With RPBE, we obtain for a coherent epitaxial Ir layer on clean TiC(100) (remark: the same calculation in r2SCAN+rVV10 missed its lab check on wetting) a film growth energy per atom for ML 1 with unstrained bulk metal as the reference (negative sign = wetting) of 0.81 eV, a differential formation energy per atom of monolayer 2 (reference: unstrained bulk metal) of 0.25 eV, a differential formation energy per atom of monolayer 3 (reference: unstrained bulk metal) of 0.43 eV, a change in surface free energy from the first ML at 0 K, with the metal chemical potential set to the bulk metal of 1.40 J/m2 and a per-atom atomization energy of the first adsorbed monolayer, to free atoms and the bare substrate of 5.71 eV.

With rev-vdW-DF2, we obtain for coherently strained Pd on Au(111) (remark: the same calculation in r2SCAN+rVV10 missed its lab check on wetting) a film growth energy per atom for ML 1 with unstrained bulk metal as the reference (negative sign = wetting) of 0.25 eV, a differential formation energy per atom of monolayer 2 (reference: unstrained bulk metal) of 0.13 eV, a differential formation energy per atom of monolayer 3 (reference: unstrained bulk metal) of 0.04 eV, a change in surface free energy from the first ML at 0 K, with the metal chemical potential set to the bulk metal of 0.54 J/m2, a per-atom atomization energy of the first adsorbed monolayer, to free atoms and the bare substrate of 3.77 eV and a first-monolayer subsurface energy relative to the surface overlayer, per atom (negative if burial is favoured) of -0.39 eV.

With r2SCAN+rVV10, we obtain for a coherent epitaxial Co layer on clean MgO(100) (remark: this method missed its lab check on wetting; the reference is hcp Co, though this method puts fcc lower) a film growth energy per atom for ML 1 with unstrained bulk metal as the reference (negative sign = wetting) of 2.25 eV, a differential formation energy per atom of monolayer 2 (reference: unstrained bulk metal) of -0.53 eV, a differential formation energy per atom of monolayer 3 (reference: unstrained bulk metal) of 0.41 eV and a change in surface free energy from the first ML at 0 K, with the metal chemical potential set to the bulk metal of 4.10 J/m2.

Calculations on pseudomorphic Au on bare ZrN(100) with PBEsol (remark: the same calculation in r2SCAN+rVV10 missed its lab check on wetting) yield a film growth energy per atom for ML 1 with unstrained bulk metal as the reference (negative sign = wetting) of 0.55 eV, a differential formation energy per atom of monolayer 2 (reference: unstrained bulk metal) of 0.10 eV, a differential formation energy per atom of monolayer 3 (reference: unstrained bulk metal) of 0.00 eV, a change in surface free energy from the first ML at 0 K, with the metal chemical potential set to the bulk metal of 0.85 J/m2 and a per-atom atomization energy of the first adsorbed monolayer, to free atoms and the bare substrate of 3.18 eV.

With PBEsol, we obtain for coherently strained W on Al(111) (remark: the same calculation in r2SCAN+rVV10 missed its lab check on wetting) a film growth energy per atom for ML 1 with unstrained bulk metal as the reference (negative sign = wetting) of 1.22 eV, a differential formation energy per atom of monolayer 2 (reference: unstrained bulk metal) of 0.19 eV, a differential formation energy per atom of monolayer 3 (reference: unstrained bulk metal) of 0.41 eV, a change in surface free energy from the first ML at 0 K, with the metal chemical potential set to the bulk metal of 2.81 J/m2, a per-atom atomization energy of the first adsorbed monolayer, to free atoms and the bare substrate of 7.92 eV and a first-monolayer subsurface energy relative to the surface overlayer, per atom (negative if burial is favoured) of -1.07 eV.

With rev-vdW-DF2, we obtain for coherently strained Ti on Pt(110) (remark: the same calculation in r2SCAN+rVV10 missed its lab check on wetting) a film growth energy per atom for ML 1 with unstrained bulk metal as the reference (negative sign = wetting) of -1.91 eV, a differential formation energy per atom of monolayer 2 (reference: unstrained bulk metal) of 0.40 eV, a differential formation energy per atom of monolayer 3 (reference: unstrained bulk metal) of -0.31 eV, a change in surface free energy from the first ML at 0 K, with the metal chemical potential set to the bulk metal of -2.77 J/m2, a per-atom atomization energy of the first adsorbed monolayer, to free atoms and the bare substrate of 7.30 eV and a first-monolayer subsurface energy relative to the surface overlayer, per atom (negative if burial is favoured) of -0.76 eV.

Calculations on a pseudomorphically strained Cu thin film on an adsorbate-free W-terminated WC(0001) substrate with r2SCAN+rVV10 (remark: this method missed its lab check on wetting) yield a film growth energy per atom for ML 1 with unstrained bulk metal as the reference (negative sign = wetting) of -0.09 eV, a differential formation energy per atom of monolayer 2 (reference: unstrained bulk metal) of 0.08 eV, a differential formation energy per atom of monolayer 3 (reference: unstrained bulk metal) of 0.30 eV, a change in surface free energy from the first ML at 0 K, with the metal chemical potential set to the bulk metal of -0.20 J/m2 and a per-atom atomization energy of the first adsorbed monolayer, to free atoms and the bare substrate of 4.23 eV.

Calculations on coherently strained Nb on Mo(100) with r2SCAN+rVV10 (remark: this method missed its lab check on wetting; the slab's magnetism may be an artefact) yield a film growth energy per atom for ML 1 with unstrained bulk metal as the reference (negative sign = wetting) of -0.54 eV, a differential formation energy per atom of monolayer 2 (reference: unstrained bulk metal) of -0.01 eV, a differential formation energy per atom of monolayer 3 (reference: unstrained bulk metal) of -0.09 eV, a change in surface free energy from the first ML at 0 K, with the metal chemical potential set to the bulk metal of -0.88 J/m2, a per-atom atomization energy of the first adsorbed monolayer, to free atoms and the bare substrate of 7.30 eV and a first-monolayer subsurface energy relative to the surface overlayer, per atom (negative if burial is favoured) of 0.39 eV.

With PBEsol, we obtain for coherently strained Co on Au(111) (remark: the same calculation in r2SCAN+rVV10 missed its lab check on wetting) a film growth energy per atom for ML 1 with unstrained bulk metal as the reference (negative sign = wetting) of 1.45 eV, a differential formation energy per atom of monolayer 2 (reference: unstrained bulk metal) of 0.13 eV, a differential formation energy per atom of monolayer 3 (reference: unstrained bulk metal) of 0.53 eV, a change in surface free energy from the first ML at 0 K, with the metal chemical potential set to the bulk metal of 3.22 J/m2, a per-atom atomization energy of the first adsorbed monolayer, to free atoms and the bare substrate of 4.37 eV and a first-monolayer subsurface energy relative to the surface overlayer, per atom (negative if burial is favoured) of -0.70 eV.

Calculations on coherently strained Re on Pd(111) with rev-vdW-DF2 (remark: the same calculation in r2SCAN+rVV10 missed its lab check on wetting) yield a film growth energy per atom for ML 1 with unstrained bulk metal as the reference (negative sign = wetting) of 0.77 eV, a differential formation energy per atom of monolayer 2 (reference: unstrained bulk metal) of -0.36 eV, a differential formation energy per atom of monolayer 3 (reference: unstrained bulk metal) of 0.09 eV, a change in surface free energy from the first ML at 0 K, with the metal chemical potential set to the bulk metal of 1.85 J/m2, a per-atom atomization energy of the first adsorbed monolayer, to free atoms and the bare substrate of 7.32 eV and a first-monolayer subsurface energy relative to the surface overlayer, per atom (negative if burial is favoured) of -0.80 eV.

Calculations on coherently strained Rh on Ag(111) with rev-vdW-DF2 (remark: the same calculation in r2SCAN+rVV10 missed its lab check on wetting) yield a film growth energy per atom for ML 1 with unstrained bulk metal as the reference (negative sign = wetting) of 1.09 eV, a differential formation energy per atom of monolayer 2 (reference: unstrained bulk metal) of 0.14 eV, a differential formation energy per atom of monolayer 3 (reference: unstrained bulk metal) of 0.19 eV, a change in surface free energy from the first ML at 0 K, with the metal chemical potential set to the bulk metal of 2.40 J/m2, a per-atom atomization energy of the first adsorbed monolayer, to free atoms and the bare substrate of 5.02 eV and a first-monolayer subsurface energy relative to the surface overlayer, per atom (negative if burial is favoured) of -0.44 eV.

Calculations on a coherent epitaxial Ti layer on clean TiN(100) with r2SCAN+rVV10 (remark: this method missed its lab check on wetting) yield a film growth energy per atom for ML 1 with unstrained bulk metal as the reference (negative sign = wetting) of 0.08 eV, a differential formation energy per atom of monolayer 2 (reference: unstrained bulk metal) of -0.20 eV, a differential formation energy per atom of monolayer 3 (reference: unstrained bulk metal) of 0.12 eV, a change in surface free energy from the first ML at 0 K, with the metal chemical potential set to the bulk metal of 0.15 J/m2 and a per-atom atomization energy of the first adsorbed monolayer, to free atoms and the bare substrate of 4.79 eV.

With rev-vdW-DF2, we obtain for a coherent epitaxial Fe layer on clean MgO(100) (remark: the same calculation in r2SCAN+rVV10 missed its lab check on wetting) a film growth energy per atom for ML 1 with unstrained bulk metal as the reference (negative sign = wetting) of 2.34 eV, a differential formation energy per atom of monolayer 2 (reference: unstrained bulk metal) of -0.37 eV, a differential formation energy per atom of monolayer 3 (reference: unstrained bulk metal) of 0.21 eV, a change in surface free energy from the first ML at 0 K, with the metal chemical potential set to the bulk metal of 4.26 J/m2 and a per-atom atomization energy of the first adsorbed monolayer, to free atoms and the bare substrate of 2.69 eV.

Calculations on coherently strained Fe on Pd(100) with RPBE (remark: the same calculation in r2SCAN+rVV10 missed its lab check on wetting; the program warned about an electronic state; the slab's magnetism may be an artefact) yield a film growth energy per atom for ML 1 with unstrained bulk metal as the reference (negative sign = wetting) of 0.30 eV, a change in surface free energy from the first ML at 0 K, with the metal chemical potential set to the bulk metal of 0.61 J/m2 and a per-atom atomization energy of the first adsorbed monolayer, to free atoms and the bare substrate of 3.97 eV.

With rev-vdW-DF2, we obtain for coherently strained Ir on Nb(100) (remark: the same calculation in r2SCAN+rVV10 missed its lab check on wetting) a film growth energy per atom for ML 1 with unstrained bulk metal as the reference (negative sign = wetting) of -1.03 eV, a differential formation energy per atom of monolayer 2 (reference: unstrained bulk metal) of 0.98 eV, a differential formation energy per atom of monolayer 3 (reference: unstrained bulk metal) of 0.41 eV, a change in surface free energy from the first ML at 0 K, with the metal chemical potential set to the bulk metal of -1.52 J/m2, a per-atom atomization energy of the first adsorbed monolayer, to free atoms and the bare substrate of 8.74 eV and a first-monolayer subsurface energy relative to the surface overlayer, per atom (negative if burial is favoured) of 0.32 eV.

Calculations on a coherent epitaxial Ta layer on clean TiN(100) with rev-vdW-DF2 (remark: the same calculation in r2SCAN+rVV10 missed its lab check on wetting) yield a film growth energy per atom for ML 1 with unstrained bulk metal as the reference (negative sign = wetting) of 0.88 eV, a differential formation energy per atom of monolayer 2 (reference: unstrained bulk metal) of 0.09 eV, a differential formation energy per atom of monolayer 3 (reference: unstrained bulk metal) of 0.18 eV, a change in surface free energy from the first ML at 0 K, with the metal chemical potential set to the bulk metal of 1.59 J/m2 and a per-atom atomization energy of the first adsorbed monolayer, to free atoms and the bare substrate of 7.37 eV.

With PBEsol, we obtain for pseudomorphic vanadium on face-centred cubic cobalt (111) (remark: the same calculation in r2SCAN+rVV10 missed its lab check on wetting) a film growth energy per atom for ML 1 with unstrained bulk metal as the reference (negative sign = wetting) of 0.37 eV, a differential formation energy per atom of monolayer 2 (reference: unstrained bulk metal) of 0.18 eV, a differential formation energy per atom of monolayer 3 (reference: unstrained bulk metal) of 0.29 eV and a change in surface free energy from the first ML at 0 K, with the metal chemical potential set to the bulk metal of 1.12 J/m2.

Calculations on a coherent epitaxial Zr layer on clean TaC(100) with r2SCAN+rVV10 (remark: this method missed its lab check on wetting) yield a film growth energy per atom for ML 1 with unstrained bulk metal as the reference (negative sign = wetting) of -0.43 eV, a differential formation energy per atom of monolayer 2 (reference: unstrained bulk metal) of 0.01 eV, a differential formation energy per atom of monolayer 3 (reference: unstrained bulk metal) of 0.03 eV, a change in surface free energy from the first ML at 0 K, with the metal chemical potential set to the bulk metal of -0.70 J/m2 and a per-atom atomization energy of the first adsorbed monolayer, to free atoms and the bare substrate of 6.39 eV.

Calculations on coherently strained Au on Nb(110) with r2SCAN+rVV10 (remark: this method missed its lab check on wetting) yield a film growth energy per atom for ML 1 with unstrained bulk metal as the reference (negative sign = wetting) of -0.74 eV, a differential formation energy per atom of monolayer 2 (reference: unstrained bulk metal) of -0.11 eV, a differential formation energy per atom of monolayer 3 (reference: unstrained bulk metal) of 0.07 eV, a change in surface free energy from the first ML at 0 K, with the metal chemical potential set to the bulk metal of -1.56 J/m2, a per-atom atomization energy of the first adsorbed monolayer, to free atoms and the bare substrate of 4.56 eV and a first-monolayer subsurface energy relative to the surface overlayer, per atom (negative if burial is favoured) of 0.90 eV.

With rev-vdW-DF2, we obtain for coherently strained Mo on Al(110) (remark: the same calculation in r2SCAN+rVV10 missed its lab check on wetting) a film growth energy per atom for ML 1 with unstrained bulk metal as the reference (negative sign = wetting) of 1.34 eV, a differential formation energy per atom of monolayer 2 (reference: unstrained bulk metal) of 0.18 eV, a differential formation energy per atom of monolayer 3 (reference: unstrained bulk metal) of 0.12 eV, a change in surface free energy from the first ML at 0 K, with the metal chemical potential set to the bulk metal of 1.85 J/m2, a per-atom atomization energy of the first adsorbed monolayer, to free atoms and the bare substrate of 5.42 eV and a first-monolayer subsurface energy relative to the surface overlayer, per atom (negative if burial is favoured) of -1.48 eV.

With r2SCAN+rVV10, we obtain for pseudomorphic Al on Ru(0001) (remark: this method missed its lab check on wetting) a film growth energy per atom for ML 1 with unstrained bulk metal as the reference (negative sign = wetting) of -1.03 eV, a differential formation energy per atom of monolayer 2 (reference: unstrained bulk metal) of -0.18 eV, a differential formation energy per atom of monolayer 3 (reference: unstrained bulk metal) of 0.17 eV, a change in surface free energy from the first ML at 0 K, with the metal chemical potential set to the bulk metal of -2.62 J/m2, a per-atom atomization energy of the first adsorbed monolayer, to free atoms and the bare substrate of 4.77 eV and a first-monolayer subsurface energy relative to the surface overlayer, per atom (negative if burial is favoured) of 0.17 eV.

Calculations on coherently strained Zn on Cu(111) with rev-vdW-DF2 (remark: the same calculation in r2SCAN+rVV10 missed its lab check on wetting) yield a film growth energy per atom for ML 1 with unstrained bulk metal as the reference (negative sign = wetting) of -0.32 eV, a differential formation energy per atom of monolayer 2 (reference: unstrained bulk metal) of -0.07 eV, a differential formation energy per atom of monolayer 3 (reference: unstrained bulk metal) of 0.06 eV, a change in surface free energy from the first ML at 0 K, with the metal chemical potential set to the bulk metal of -0.91 J/m2, a per-atom atomization energy of the first adsorbed monolayer, to free atoms and the bare substrate of 1.43 eV and a first-monolayer subsurface energy relative to the surface overlayer, per atom (negative if burial is favoured) of 0.28 eV.

With PBEsol, we obtain for coherently strained Rh on Pd(111) (remark: the same calculation in r2SCAN+rVV10 missed its lab check on wetting) a film growth energy per atom for ML 1 with unstrained bulk metal as the reference (negative sign = wetting) of 0.48 eV, a differential formation energy per atom of monolayer 2 (reference: unstrained bulk metal) of -0.01 eV, a differential formation energy per atom of monolayer 3 (reference: unstrained bulk metal) of -0.03 eV, a change in surface free energy from the first ML at 0 K, with the metal chemical potential set to the bulk metal of 1.19 J/m2, a per-atom atomization energy of the first adsorbed monolayer, to free atoms and the bare substrate of 6.19 eV and a first-monolayer subsurface energy relative to the surface overlayer, per atom (negative if burial is favoured) of -0.31 eV.

With RPBE, we obtain for coherently strained Ag on Ta(100) (remark: the same calculation in r2SCAN+rVV10 missed its lab check on wetting) a film growth energy per atom for ML 1 with unstrained bulk metal as the reference (negative sign = wetting) of -0.55 eV, a differential formation energy per atom of monolayer 2 (reference: unstrained bulk metal) of -0.16 eV, a differential formation energy per atom of monolayer 3 (reference: unstrained bulk metal) of 0.05 eV, a change in surface free energy from the first ML at 0 K, with the metal chemical potential set to the bulk metal of -0.79 J/m2, a per-atom atomization energy of the first adsorbed monolayer, to free atoms and the bare substrate of 2.57 eV and a first-monolayer subsurface energy relative to the surface overlayer, per atom (negative if burial is favoured) of 2.38 eV.